DFT results

gas-phase abstraction Ru(CH2CHCH2)2(cod) + OH → Ru(cyclo[CH2CH2CHCHCH2CHCHCH])(CH2CHCH2)2 + H2O, cod: 1,5-cyclooctadiene | ωB97X-D3(BJ) | internuclear separation of the reacting C–H bond in the first reactant 1.11 Å | first-reactant Mayer bond order for the C–H bond that undergoes reaction 0.94 | Hirshfeld charge of Ru in the first reactant 0.40 e | q_Hirshfeld(C) at the reaction site in the first reactant -0.08 e
gas-phase abstraction TS for Si(CH3)4 + O → Si(CH2)(CH3)3 + OH, along the triplet reaction path | ωB97X-D3(BJ) | interatomic distance R(C-H) of the cleaving bond 1.29 Å | C–H Mayer BO (bond being broken) 0.56 | interatomic distance R(O-H) of the incipient bond 1.24 Å | Mayer bond order (MBO) of the O–H bond being formed 0.48
reactant complex of the gas-phase abstraction Ru(chd)(CO)3 + O → Ru(cyclo[CH2CHCHCHCHCH])(CO)3 + OH, triplet; chd: 1,3-cyclohexadiene | ωB97X-D3(BJ) | C–H separation for the bond that undergoes scission in the reaction 1.10 Å | Mayer bond order for the carbon–hydrogen bond that undergoes cleavage in the reaction 0.92 | O-H bond distance (bond that forms during the reaction) 2.29 Å | Mayer bond order for the oxygen–hydrogen bond established in the course of the reaction 0.00
transition state of the gas-phase oxidative addition Mo(CH2CHCH2)Cp(CO) + CH4 → MoH(CH2CHCH2)(CH3)Cp(CO), reaction path with spin multiplicity 1 | ωB97X-D3(BJ) | interatomic distance R(C-H) of the cleaving bond 1.55 Å | C–H Mayer BO (bond being broken) 0.29 | interatomic distance R(Mo-C) of the incipient bond 2.29 Å | Mayer bond order (MBO) of the Mo–C bond being formed 0.77 | interatomic distance R(Mo-H) of the incipient bond 1.69 Å | Mayer bond order (MBO) of the Mo–H bond being formed 0.52